DFT results

Zn5Ni24FeO30 [C2/m], element: Fe; PBEsol+U+V; mean linear-response U: 6.75 eV; linear-response inter-site V averaged over the ligands: 0.64 eV; d-projected weight at the valence-band maximum (VBM) within PBEsol+U+V: 15 %
FeKSi3O8 [P-1, triclinic], element: Fe; PBEsol+U+V; mean linear-response U: 6.43 eV; linear-response inter-site V averaged over the ligands: 1.72 eV; d-projected weight at the valence-band maximum (VBM) within PBEsol+U+V: 6 %